Computed values

| crystal | space group | system | method | remark | result | experimental value |
|---|---|---|---|---|---|---|
| ScBN2 | P3m1 | at 5 GPa | revPBE | doubtful | electron effective mass 0.82 m_e | - |
| Si7C9 | Pmm2 | at 1.5 GPa | r²SCAN+rVV10 | - | longest distance from C to its first shell of neighbours 1.713 Å; change in volume -3.587 % | - |
| In4N2PSb | Cm | +2% biaxial strain in the (001) plane | r²SCAN | - | volume 22.5 Å³/atom | - |
| lanthanum lutetium oxide (LaLuO3) | R-3c | - | PBE | - | lattice constant a 5.962 Å; lattice constant c 14.44 Å; density 8.111 g/cm³; mean distance to the nearest neighbour 2.225 Å | - |
| Ge2InGaTe5 | P3m1 | +1% biaxial strain in the (0001) plane | rev-vdW-DF2 | doubtful: the k-mesh, or the interpolation on it, may be too coarse | density of states within about 0.2 eV of the Fermi level 0.362 states/eV per atom | - |
| Pt2S3Se | P3m1 | - | PBE+D3(BJ) | - | volume 17.9 Å³/atom | - |
| Zn2SnGeN4 | Pc | - | PBE+D3(BJ) | - | electron effective mass 0.11 m_e | - |
| LuCo4B | P6/mmm | spins ferromagnetic | PBE | - | magnetic moment 0.60 μB/atom | LuCo4B (P6/mmm): saturation moment per atom 0.357 μB |
| Rb4CuPBr3 | P-6m2 | - | PBE | - | density 2.955 g/cm³; mean distance to the nearest neighbour 3.137 Å; lattice constant a 10.16 Å; lattice constant c 4.253 Å; mean distance from the P site to its 2 nearest neighbours 2.126 Å | - |
| inverse Heusler Mn2NiSi | F-43m | - | r²SCAN | not the ground state | computed band gap 0.00 eV | - |
| Ga5AlN6 | R3 | +0.5% uniaxial strain along [0001] | r²SCAN+D3(BJ) | - | hole mass (harmonic mean over directions) 0.493 m_e | - |
| Sn3Si5C4Ge4 | P3m1 | at 2.5 GPa | r²SCAN | - | change in volume -2.347 % | - |